Calculations on the gas-phase dissociative electron attachment e⁻ + ZnEt2(OMe2) → ZnEt(OMe2) + C2H5⁻ with PBE0-D3(BJ)//ωB97X-D3(BJ) (remark: not checked against measurements) yield a thermodynamic threshold (T = 0 K) of 3.14 eV.